Within r²SCAN, MgCa3O4 [Cmmm, #65] is found to have a theoretical VBM–CBM gap of 4.47 eV.
Within r²SCAN, Y6Sb5Se [C2/m, #12] is found to have a theoretical VBM–CBM gap of 0.00 eV.
Ir3ScCs12F28 [Immm, #71] was studied in HSE06, where its theoretical VBM–CBM gap equals 0.00 eV.
Experimentally, RhAs2 (P21/c) has an optical gap of 1.15 eV (300 K, direct). RhAs2 [P2_1/c, #14] (start: r²SCAN) was studied in GW (G0W0 from r²SCAN), where its theoretical VBM–CBM gap equals 0.76 eV.
Within r²SCANh, AlGa7Cu8O16 [C2/m, #12] is found to have a theoretical VBM–CBM gap of 2.31 eV.
When NbO2 (I41/a) is measured, the band gap is 0.88 eV. Within HSE06, alpha-NbO2 is found to have a theoretical VBM–CBM gap of 1.51 eV.
GaFeMgO4 [P4_122, #91] was studied in r²SCAN+U, where its theoretical VBM–CBM gap equals 2.27 eV.
Within r²SCANh, TiGe11N16 [Pm, #6] is found to have a theoretical VBM–CBM gap of 3.69 eV.
Within r²SCANh, GaIr2 [Pnma, #62] is found to have a theoretical VBM–CBM gap of 0.00 eV.
Na3PtIn3O8 [C2/m] was studied in G0W0 with spin-orbit coupling, where its theoretical VBM–CBM gap equals 3.67 eV.
Tl3LiO2 [C2/m, #12] was studied in vdW-DF-cx, where its theoretical VBM–CBM gap equals 0.96 eV.
monoclinic WZnSr2O6 was studied in HSE06, where its theoretical VBM–CBM gap equals 4.61 eV.
Be8WSi7As12P4 [P1, #1] was studied in HSE06, where its theoretical VBM–CBM gap equals 1.02 eV.
MoBa12Na15As16 [P1, #1] was studied in r²SCANh, where its theoretical VBM–CBM gap equals 0.39 eV.
Within DD-r²SCANH with spin-orbit coupling, Cu2ZnSiTe3S [Cm] is found to have a theoretical VBM–CBM gap of 1.11 eV.
Within HSE06, TaHf15O32 [P1, #1] is found to have a theoretical VBM–CBM gap of 1.54 eV.